Computed values

1. Mg2SeS (R-3m): HSE06 lattice thermal conductivity in its best direction at 300 K by the Boltzmann equation in HSE06 5.06 W/(m K)
2. Ni₅NaK₉O₁₀ (I4): r2SCAN+U energy of formation -1.28 eV/atom